Calculated properties

According to HSE06+D3(BJ), Ta₂CSb₂ in R-3m, #166 has a density of states N(E) averaged over approximately EF ± 0.2 eV of 0.357 states/eV per atom.
At the optPBE-vdW level, the (100) surface of BaPd₂Ga in Pmmn, #59 (8.7 Å slab) shows a density of states N(E) averaged over approximately EF ± 0.2 eV of 0.432 states/eV per atom.
At the r2SCAN+rVV10 level, NbNiSn in F-43m, #216 shows a density of states N(E) averaged over approximately EF ± 0.2 eV of 1.129 states/eV per atom and a mean Fermi velocity ⟨vF⟩ of 2.434 10⁵ m/s.
According to rev-vdW-DF2, the (110) surface of HfTiAg₂ in P4mm, #99 (4.7 Å slab) has a density of states N(E) averaged over approximately EF ± 0.2 eV of 1.334 states/eV per atom.
According to r²SCAN, the (11-20) surface of CuGaSn in R-3m, #166 (10.7 Å slab) (remark: doubtful) has a density of states N(E) averaged over approximately EF ± 0.2 eV of 0.329 states/eV per atom.
At the HISS level, a (001) film of Rh3Ni4 (about 12 Å thick ({100} on the underlying cubic axes)) shows a density of states N(E) averaged over approximately EF ± 0.2 eV of 0.367 states/eV per atom, a near-EF spin polarization of -34.17 % and a maximum atom-resolved spin moment of 1.234 μ_B.
According to WC, the (10-10) surface of Mg₆Pt₂Ag in P-3m1, #164 (8.0 Å slab) (remark: doubtful) has a density of states N(E) averaged over approximately EF ± 0.2 eV of 0.375 states/eV per atom.
At the rev-vdW-DF2 level, the (010) surface of Mg₂LaPt in Cmcm, #63 (10.3 Å slab) shows a density of states N(E) averaged over approximately EF ± 0.2 eV of 0.620 states/eV per atom.
At the PBEsol level, the (110) surface of Au₅Zn₄Ge in P4/mmm, #123 (6.8 Å slab) shows a density of states N(E) averaged over approximately EF ± 0.2 eV of 0.383 states/eV per atom.
According to TM, an ultrathin sheet of NbSn₂S₄Se₂ in C2/m, #12 (2L) has a density of states N(E) averaged over approximately EF ± 0.2 eV of 0.232 states/eV per atom.
At the BEEF-vdW level, Nb2Ir2In in P4/mbm shows a density of states N(E) averaged over approximately EF ± 0.2 eV of 0.559 states/eV per atom.
According to optPBE-vdW, Ba₂PtNi in R3m, #160 has a density of states N(E) averaged over approximately EF ± 0.2 eV of 0.880 states/eV per atom, a mean Fermi velocity ⟨vF⟩ of 2.078 10⁵ m/s and a maximum atom-resolved spin moment of 0.025 μ_B.
According to r²SCAN, La₂Au₂Al in P4/mbm, #127 has a density of states N(E) averaged over approximately EF ± 0.2 eV of 0.661 states/eV per atom.
At the r²SCAN level, the (001) surface of ZrAgAl in Cmcm, #63 (10.8 Å slab) shows a density of states N(E) averaged over approximately EF ± 0.2 eV of 0.611 states/eV per atom.
According to HSE06, the (11-20) surface of Sr₆Pt₂Pd in P-31m, #162 (11.0 Å slab) has a density of states N(E) averaged over approximately EF ± 0.2 eV of 0.511 states/eV per atom.
At the r²SCAN level, the (100) surface of TiW₄ in I4/m, #87 (10.6 Å slab) shows a density of states N(E) averaged over approximately EF ± 0.2 eV of 0.699 states/eV per atom.
According to LDA, the (11-20) surface of Y₂CuAs₂ in P6₃/mmc, #194 (8.1 Å slab) has a density of states N(E) averaged over approximately EF ± 0.2 eV of 0.546 states/eV per atom.
According to HSE06, tetragonal CeC₂ has a density of states N(E) averaged over approximately EF ± 0.2 eV of 0.565 states/eV per atom and a mean Fermi velocity ⟨vF⟩ of 3.756 10⁵ m/s.
At the PBEsol level, Ba₅Sr₄Mg in P4/mmm, #123 shows a density of states N(E) averaged over approximately EF ± 0.2 eV of 1.458 states/eV per atom.
According to LDA, a sheet of Hf2TaSe3Te3 in Cm (1 layer) has a density of states N(E) averaged over approximately EF ± 0.2 eV of 0.416 states/eV per atom.
At the r²SCAN level, a film with its surfaces parallel to the (101) planes of Ti₄PtZn (ca. 9 Å thick) shows a density of states N(E) averaged over approximately EF ± 0.2 eV of 0.936 states/eV per atom.
According to PBEsol, a film with its surfaces parallel to the (101) planes of Fe₂Co₄CGe₂ (~12 Å thick ({111} of the parent cubic lattice), outermost Co replaced by Rh) has a density of states N(E) averaged over approximately EF ± 0.2 eV of 0.852 states/eV per atom, a near-EF spin polarization of -10.64 % and a maximum atom-resolved spin moment of 2.213 μ_B.
According to rev-vdW-DF2, the (100) surface of SrHfPt in P4/nmm (11.7 Å film) has a density of states N(E) averaged over approximately EF ± 0.2 eV of 1.231 states/eV per atom.
At the rev-vdW-DF2 level, the (110) surface of PdAuIn₂ in Fm-3m, #225 (7.0 Å slab) shows a density of states N(E) averaged over approximately EF ± 0.2 eV of 0.331 states/eV per atom.
According to HSE06, the (10-10) surface of Zr₂TiAl₃ in P6₃/mmc, #194 (14.0 Å slab) has a density of states N(E) averaged over approximately EF ± 0.2 eV of 0.710 states/eV per atom.
According to r²SCAN, the (110) surface of Ta₂WMn in P4/mmm, #123 (6.6 Å slab) has a density of states N(E) averaged over approximately EF ± 0.2 eV of 0.925 states/eV per atom, a near-EF spin polarization of -27.72 % and a maximum atom-resolved spin moment of 3.349 μ_B.
At the PBEsol level, the (11-20) surface of Pt₃CuAl₆ in P3m1, #156 (6.3 Å slab) (remark: doubtful) shows a density of states N(E) averaged over approximately EF ± 0.2 eV of 0.392 states/eV per atom.
At the optB88-vdW level, an ultrathin sheet of TaW₄S₈Se₂ in Cm, #8 (2L) shows a density of states N(E) averaged over approximately EF ± 0.2 eV of 0.246 states/eV per atom.
At the MS-B86bl level, the (11-20) surface of LaYPS in R3m, #160 (10.1 Å slab) (remark: doubtful: the run may have ended in a false, metastable or unconverged electronic or spin state) shows a density of states N(E) averaged over approximately EF ± 0.2 eV of 0.375 states/eV per atom.
At the r²SCAN level, the (101) surface of Zr5AgIn4 in P4/mmm (9.2 Å film) shows a density of states N(E) averaged over approximately EF ± 0.2 eV of 0.828 states/eV per atom.
According to PBEsol, the (100) surface of RuNbO₄ in P-42₁m, #113 (4.8 Å slab) has a density of states N(E) averaged over approximately EF ± 0.2 eV of 0.234 states/eV per atom.
At the PBEsol level, the (11-20) surface of SrZn₂In in R3m, #160 (4.4 Å slab) shows a density of states N(E) averaged over approximately EF ± 0.2 eV of 0.922 states/eV per atom.